First-principles data

tetragonal (P42/nmc) HfO2 with Cd on 3.12% of the cation sites and compensating vacancies on 1.56% of the O sites (stress-free, one quasi-random Hf31CdO63 cell) was studied in r2SCAN+rVV10 (remark: this method missed its lab check), where its energy relative to the polar Pca21 phase equals 61.4 meV per formula unit.

Pbcn-HfO<sub>2</sub> containing 12.5 at.% Y (cation basis) and 6.25 at.% F (anion basis) (fully relaxed Hf<sub>28</sub>Y<sub>4</sub>O<sub>60</sub>F<sub>4</sub> supercell, one special quasi-random structure) was studied in HSE06 on r2SCAN+rVV10 geometries (remark: not checked against measurements), where its energy relative to the polar Pca21 phase equals 15.2 meV per formula unit.

Within r2SCAN meta-GGA, O-deficient Sc-doped monoclinic HfO<sub>2</sub> (P21/c), 6.25% of cations replaced by Sc, 1.56% of O sites vacant to balance the dopant and 3.12% more vacant and uncompensated (fully relaxed Hf<sub>30</sub>Sc<sub>2</sub>O<sub>61</sub> supercell, one special quasi-random structure) (remark: not checked against measurements) is found to have an energy relative to the polar Pca21 phase of -49.3 meV per formula unit.

Within r2SCAN meta-GGA, HfO<sub>2</sub> with the monoclinic P21/c structure and dual cation substitution by In (6.25%) and Ta (6.25%) (fully relaxed Hf<sub>28</sub>In<sub>2</sub>Ta<sub>2</sub>O<sub>64</sub> supercell, one special quasi-random structure) (remark: not checked against measurements) is found to have an energy relative to the polar Pca21 phase of -54.3 meV per formula unit.

Within DFT (PBEsol), antipolar orthorhombic (Pbca) Hf0.5Zr0.5O2 with Ba on 3.12% of the cation sites and compensating vacancies on 1.56% of the O sites (stress-free, one quasi-random Zr16Hf15BaO63 cell) (remark: not checked against measurements) is found to have an energy relative to the polar Pca21 phase of -14.3 meV per formula unit.

(Nb, N)-codoped ZrO<sub>2</sub> in the antipolar Pbca structure (3.12% cation and 1.56% anion substitution, respectively) (fully relaxed Zr<sub>31</sub>NbO<sub>63</sub>N supercell, one special quasi-random structure) was studied in DFT (PBEsol) (remark: not checked against measurements), where its energy relative to the polar Pca21 phase equals -7.6 meV per formula unit.

ZrO<sub>2</sub>:Ba (3.12 cat%) in the monoclinic P21/c phase with compensating V_O on 1.56% of sites (fully relaxed Zr<sub>31</sub>BaO<sub>63</sub> supercell, one special quasi-random structure) was studied in HSE06 on r2SCAN+rVV10 geometries (remark: not checked against measurements), where its energy relative to the polar Pca21 phase equals -45.7 meV per formula unit.

Ti-doped tetragonal ZrO<sub>2</sub> (P42/nmc) with 9.38% of the cation sites substituted (fully relaxed Zr<sub>29</sub>Ti<sub>3</sub>O<sub>64</sub> supercell, one special quasi-random structure) was studied in DFT (PBEsol) (remark: the same calculation in r2SCAN+rVV10 missed its lab check), where its energy relative to the polar Pca21 phase equals 10.6 meV per formula unit.

antipolar orthorhombic (Pbca) Hf0.5Zr0.5O2 with Lu on 3.12% of the cation sites and Ta on 3.12% of the cation sites (stress-free, one quasi-random Hf15Zr15LuTaO64 cell) was studied in r2SCAN meta-GGA (remark: not checked against measurements), where its energy relative to the polar Pca21 phase equals -13.1 meV per formula unit.

tetragonal (P42/nmc) ZrO2 with Ce on 12.5% of the cation sites, with the dopants filling adjacent cation planes in turn, normal to the polar phase's b axis (stress-free, Zr28Ce4O64 cell) was studied in HSE06 on r2SCAN+rVV10 geometries (remark: the same calculation in r2SCAN+rVV10 missed its lab check), where its energy relative to the polar Pca21 phase equals 13.0 meV per formula unit.

Pbca ZrO<sub>2</sub> doped with 6.25% Si on the cation sublattice plus 3.12% uncompensated vacancies on the O sublattice (fully relaxed Zr<sub>30</sub>Si<sub>2</sub>O<sub>62</sub> supercell, one special quasi-random structure) was studied in HSE06 on r2SCAN+rVV10 geometries (remark: not checked against measurements), where its energy relative to the polar Pca21 phase equals 28.2 meV per formula unit.

HfO<sub>2</sub> in the monoclinic P21/c structure, Si content 3.12% of cation sites, uncompensated oxygen-vacancy content 3.12% of oxygen sites (fully relaxed Hf<sub>31</sub>SiO<sub>62</sub> supercell, one special quasi-random structure) was studied in r2SCAN meta-GGA (remark: not checked against measurements), where its energy relative to the polar Pca21 phase equals -79.1 meV per formula unit.